Simulation summary

Crystal; Space group; Method; Result
CdZn₄S₂Te₃; Cm, No. 8; DFT-PBEsol; "isotropic shear modulus μ (Hill approximation) 24.39 GPa; aggregate Young's modulus Y (VRH) 63.96 GPa; Hill-averaged Poisson ratio 0.311; polycrystalline P-wave velocity 4.057 km s⁻¹; speed of sound (shear waves, polycrystal) 2.124 km s⁻¹"
YLuBiSbO8; C2; SevenNet-0 (machine-learned potential); "isotropic shear modulus μ (Hill approximation) 58.84 GPa; aggregate Young's modulus Y (VRH) 153.4 GPa; maximum phonon frequency at Γ (simulation cell) 636.2 1/cm; excess enthalpy over a mechanical mixture of C2 YLuBi₂O₈ and C2 YLuSb₂O₈ 13.71 meV per atom; Hill-averaged Poisson ratio 0.303; polycrystalline P-wave velocity 5.212 km s⁻¹"
HfTi₂C₂; R-3m, No. 166; SevenNet-l3i5 (machine-learned potential); "isotropic shear modulus μ (Hill approximation) 90.36 GPa; aggregate Young's modulus Y (VRH) 229.6 GPa; c11 368.7 GPa; c12 110.0 GPa; c13 77.56 GPa; c33 262.2 GPa"
Cd2Hg2ZnSe4S; Cm; MACE-MPA-0 (machine-learned potential); "isotropic shear modulus μ (Hill approximation) 14.47 GPa; aggregate Young's modulus Y (VRH) 38.99 GPa; maximum phonon frequency at Γ (simulation cell) 240.5 1/cm; excess enthalpy over a mechanical mixture of Cm Cd₂Hg₂ZnS₅ and Cm Cd₂Hg₂ZnSe₅ 5.572 meV per atom; Hill-averaged Poisson ratio 0.347; polycrystalline P-wave velocity 3.179 km s⁻¹"
Na₂AgTl₃S₆; C2/m, No. 12; DFT-PBEsol; "isotropic shear modulus μ (Hill approximation) 23.03 GPa; aggregate Young's modulus Y (VRH) 59.67 GPa; maximum phonon frequency at Γ (simulation cell) 252.7 1/cm; Hill-averaged Poisson ratio 0.295; polycrystalline P-wave velocity 3.555 km s⁻¹; speed of sound (shear waves, polycrystal) 1.916 km s⁻¹"
Sc₄P₃N; Pm-3m, No. 221; DFT-r2SCAN; "isotropic shear modulus μ (Hill approximation) 80.61 GPa; aggregate Young's modulus Y (VRH) 195.4 GPa; Hill-averaged Poisson ratio 0.212; polycrystalline P-wave velocity 7.974 km s⁻¹; speed of sound (shear waves, polycrystal) 4.819 km s⁻¹; Debye temperature (elastic) 615.1 K"
Cd2Hg2S2SeTe; Amm2; Stillinger-Weber (force field); "isotropic shear modulus μ (Hill approximation) 24.67 GPa; aggregate Young's modulus Y (VRH) 64.33 GPa; maximum phonon frequency at Γ (simulation cell) 350.1 1/cm; excess enthalpy over a mechanical mixture of Amm2 Cd₄S₂SeTe and Amm2 Hg₄S₂SeTe -0.903 meV per atom; Hill-averaged Poisson ratio 0.304; polycrystalline P-wave velocity 3.610 km s⁻¹"
Hf₃NbCN₂; I4mm, No. 107; MACE-MPA-0 (machine-learned potential); "isotropic shear modulus μ (Hill approximation) 127.6 GPa; aggregate Young's modulus Y (VRH) 324.5 GPa; c11 444.2 GPa; c12 149.8 GPa; c13 139.8 GPa; c33 387.1 GPa"